Calculated properties

[transition-state theory on HSE06-D3(BJ)//r2SCAN+rVV10] unpassivated, adsorbate-free Si(001) surface, 2×1, reaction GeH3CH3(g) → GeH2CH3* + H* (dissociative adsorption) at neighbouring atoms of two dimers in one row (bare Si and bare Si), cell cross-section 2.36 nm² parallel to the surface (remark: r2SCAN+rVV10 missed its lab check on barriers): log10 of the surface reaction rate constant in s⁻¹, starting from the adsorbed state, at 400 °C = 8.4, log10 of the surface reaction rate constant in s⁻¹, starting from the adsorbed state, at 600 °C = 9.3
[hybrid DFT (HSE06)] tetragonal SrTiO3 [I4/mcm], Ir on Ti's site, charge +1, spin 1, about C1 symmetry, nucleus: Ir with 6 O at 1.88 to 1.98 Å, part of the defect and with the most spin (remark: some of the distortion may be the host's own): atomic spin population (Voronoi partitioning) = 1.168 electrons, PAW-sphere s spin population of the atom = 0.066 electrons, spin-up minus spin-down p occupation in the atom's PAW sphere = 0.007 electrons, d-orbital spin population in the atom's PAW sphere = 1.188 electrons, atomic f spin population ρf (PAW sphere) = -0.001 electrons
[transition-state theory on rev-vdW-DF2//r2SCAN+rVV10] fluorinated m-ZrO2(-111), F areal density 18.0 × 10¹⁴ cm⁻², ligand transfer F* + SiCl(CH3)3 → Cl* + SiF(CH3)3, which hands Cl to a top Zr atom (originally bonded to 5 F and 3 O), simulation cell with a 1.33 nm² cross-section parallel to the surface (remark: r2SCAN+rVV10 missed its lab check on barriers; a lower path may exist; the products lie above the transition state; the starting site has a lower form; the surface is metastable, as it has a lower form): log10 of the rate of passing over the activation barrier in s⁻¹ per available site, gas reactant at 1 Torr, 150 °C = -7.8, log10 of the rate of passing over the activation barrier in s⁻¹ per available site, gas reactant at 1 Torr, 250 °C = -6.3, log10 of the rate of passing over the activation barrier in s⁻¹ per available site, gas reactant at 1 Torr, 350 °C = -5.3, log10 of the surface reaction rate constant in s⁻¹ at 150 °C, from the adsorbed state = -1.2, log10 of the surface reaction rate constant in s⁻¹ at 250 °C, from the adsorbed state = 1.2, log10 of the surface reaction rate constant in s⁻¹ at 350 °C, from the adsorbed state = 2.8
[DFT (r2SCAN)] hexagonal lanthana [P-3m1, no. 164], hydrogen in an interstitial position (H_i), charge -1, D3d symmetry, local vibrational mode: the highest of 3, 2-fold degenerate: H→D isotope shift of the defect's harmonic vibrational frequency = -266.0 cm⁻¹, harmonic frequency ratio r = ω(H)/ω(D) for deuterium substitution of the defect's hydrogen = 1.368
[B3LYP-D4/C-PCM] the second intermediate in the aqueous cleavage of the Ti-O bond of Ti(OH)3-OTi(OH)3 (a cluster model of TiO2) by H2SO4, 3 further explicit waters, etchant at 1 mol/L, its parts already together, a path on which the metal first binds the new group; at this point: with the bond whole and a new group other than water on the metal: d(Ti–O) for the bond to the leaving group = 1.970 Å
[r2SCAN+rVV10] β-Si3N4(0001) surface with 6.0 NH2/nm² and 6.0 NH/nm², reaction Si-N-H* + AlCl3 → Si-N-AlCl2* + HCl (next cycle's ligand exchange; following N-H* + SiCl4 → N-SiCl3* + HCl and then N-SiCl3* + NH3 → N-SiCl2(NH2)* + HCl and then N-SiCl2(NH2)* + NH3 → N-SiCl(NH2)2* + HCl and then N-SiCl(NH2)2* + NH3 → N-Si(NH2)3* + HCl; the grafted Si is bonded to one NH of the surface), calculated in a cell of 1.50 square nanometers (remark: charges from the smooth valence density): Bader charge on the reacting H atom in the transition state = 0.50 e, Bader charge on the reacting Al atom in the transition state = 2.41 e, Bader charge on the reacting Cl atom in the transition state = -0.75 e
[DFT (r2SCAN)] HfZrO4 [Cmmm], Li on Zr's site: lithium Bader net charge at a total defect charge of +2 = 0.90 e, lithium Bader net charge at a total defect charge of +1 = 0.90 e, lithium Bader net charge at a total defect charge of -3 = 0.92 e
[hybrid DFT (HSE06)] non-crystalline Al2O3 layer over a non-crystalline InGaZnO4 underlayer, O atom (bonded to 2 Ga at 1.83 to 1.87 Å and 1 Zn at 2.04 Å; 2.1 Å from the defect's centre; 2.2 Å into the amorphous InGaZnO4 from the interface) at an O vacancy (charge +2; 3.9 Å into the amorphous InGaZnO4 from the interface) in a stack (remark: one small model of the interface; includes a wider rearrangement of the stack; an unsure alignment): oxygen partial atomic charge (IAO scheme, ground state) = -0.90 e
[r2SCAN+rVV10//rev-vdW-DF2] reaction Cu(cod)* → Cu(cyclo[CH2CH2CHCHCH2CHCHCH])* + H* on Al/Cu-terminated θ-CuAl2(101), cod: 1,5-cyclooctadiene (remark: this method puts whole depositions too far uphill): reaction energy relative to isolated adsorbed species, without coadsorbate interactions = -0.12 eV
[DFT (r2SCAN)] amorphous indium gallium zinc oxide with an atomic ratio of In:Ga:Zn = 2:1:2, O atom (bonded to 2 In and 2 Zn; 3.34 Å from the defect) at interstitial H (charge +1; as a hydroxyl; nearest metals Zn at 2.4 Å, In at 2.7 Å, In at 2.7 Å, In at 2.8 Å and Zn at 2.9 Å) (remark: not checked against measurements; a learned potential made the glass; without the cell's charged background, about 0.2 eV higher per unit of positive charge; with the core hole its sign may differ): initial-state chemical shift of the O 1s binding energy from its mean in the defect-free film = -0.02 eV, initial-state O 1s core-level binding energy shift relative to the same atom in the defect-free structure = -0.10 eV
[r2SCAN+rVV10 on rev-vdW-DF2 geometries] bare α-Al2O3(1-102), ordered monolayer of the thiol C18H38S (R-SH → RS* + H*, R = octadecyl, H* on a surface anion), 2.74 molecules per nm², 2 per cell (remark: not checked against measurements): monolayer formation energy per molecule from the uncoated substrate and the vapor (negative values favorable) = -2.90 eV
[DFT (r2SCAN)] chlorine substituting for oxygen in amorphous gallium zinc oxide with Ga:Zn = 1:2, charge +1, as a chloride ion, with Cl bonded to Ga at 2.24 Å, Zn at 2.38 Å, Zn at 2.77 Å (remark: a learned potential made the glass): harmonic wavenumber of the highest localised defect vibration (host immobilised) = 294 cm⁻¹, Bader charge of that Cl = -0.63 e
[PBEsol + Kubo-Greenwood] NiSi [Pnma], randomly placed Co atoms on Ni sites, 3.1 per 100 lattice sites, or 6% of the Ni sites, atoms at rest, averaged over directions (remark: the extrapolation to zero broadening is over 20% unsure): residual (zero-temperature) resistivity = 6.7 μΩ-cm, ρ_res/c (c = defect concentration) = 2.1 μΩ cm per % of sites
[DD-PBE0 on HSE06 geometries] beta-Ga2O3 [C2/m], Ti on Ga's site next to interstitial H, charge +1, spin 1/2, on the Ga site with 6 O at a mean 2.00 Å, about C1 symmetry, nucleus: Ga with 4 O at 1.83 to 1.86 Å, 3.33 Å from the atom with the most spin: atomic spin population (Voronoi partitioning) = 0.003 electrons
[binary-encounter-Bethe (BEB) theory on G0W0 levels//ωB97X-D3(BJ)] gaseous SnMe3(SiH3), name: trimethyl(silyl)tin (remark: not checked against measurements): ⟨σ_ion v⟩ for Maxwellian electrons at kT_e = 2 eV = 5.8e-16 m³/s, ⟨σ_ion v⟩ for Maxwellian electrons at kT_e = 3 eV = 4.7e-15 m³/s, ⟨σ_ion v⟩ for Maxwellian electrons at kT_e = 5 eV = 3e-14 m³/s, ⟨σ_ion v⟩ for Maxwellian electrons at kT_e = 10 eV = 1.5e-13 m³/s
[TASK on r2SCAN geometries] Si3Ge (P-4m2) doped with 3.8×10²⁰ cm⁻³ phosphorus (1.04% of the Si sites), ordered alloy, supercell with periodic neutral dopants, site neighbouring 4 Si, lattice constants from r2SCAN for the undoped host, -42m site, no spin-orbit (remark: the same calculation in HSE06 missed its lab check; another form is close in energy, and other methods may prefer it; the sampled k-points may miss some valleys): m*_opt (undoped host + jellium, same electron concentration) = 0.431 m0, Drude plasma frequency of the pristine host with the same electron concentration and a uniform compensating background = 1.10 eV